Compound & Space group & Method & Remark & Magnetic moment [μ_B/atom] \\
\hline
NiBi & Ibam & r²SCAN+rVV10 & the magnetic order is undecided & 0.0 \\
CsLuBr3 & P63/mmc & DFT-r2SCAN & - & 0.0 \\
NaPt4As2 & Amm2 & DFT-r2SCAN & - & 0.0 \\
CrF$_6$Re & P$\bar{1}$, no. 2 & r²SCAN+U & - & 0.1 \\
HfMnO$_5$Ti & Cmc2$_1$, no. 36 & DFT-PBE & - & 0.0 \\
InPbTi$_8$ & P4/m, no. 83 & DFT-r2SCAN & - & 0.0 \\
N$_2$SZr$_2$ & P6$_3$/mmc, no. 194 & DFT-r2SCAN & - & 0.0 \\
BaCuFTe & P4/nmm, no. 129 & r²SCAN+rVV10 & - & 0.0 \\